DFT results

Task: estimate the DFT-PBE result for SrFeCO2 [P4/mmm] (+1.5% uniaxial deformation along [001], cell otherwise fixed).
Answer: magnetic moment per atom 0.34 μ_B/atom

Task: estimate the DFT-r2SCAN result for ZrFe2C [Fm-3m] (lattice parameters set to TiFe2C values).
Answer: magnetic moment per atom 0.01 μ_B/atom